r²SCAN+rVV10 on rescaled r²SCAN geometries run on IrSi (iridium monosilicide) (space group Pnma), interstitial F diffusion, host Si pushed off its site and replaced by F in the relaxed initial state (remark: not checked against measurements; one hop wasn't confirmed by a DFT saddle, so a barrier may be higher) finished: migration barrier for 3D diffusion without ZPE correction = 1.35 eV, 3D diffusion barrier with r2SCAN zero-point correction = 1.32 eV